DFT results

Crystal	Space group	Case	Method	¹³C Fermi contact term a [MHz]	¹³C anisotropic hyperfine parameter b (A∥ = a + 2b) [MHz]	Voronoi spin population of the atom [electrons]	s-projected spin magnetization within the atom's PAW sphere [electrons]	p-projected spin magnetization within the atom's PAW sphere [electrons]
C	Fd-3m	manganese substitutional, charge 0, spin 1/2, about D2d symmetry, nucleus: C with 4 C at 1.51 to 1.55 Å, 2.56 Å from the atom with the most spin, mean of 8 alike	HSE06 hybrid DFT	5.16	1.41	0.004	0.001	0.003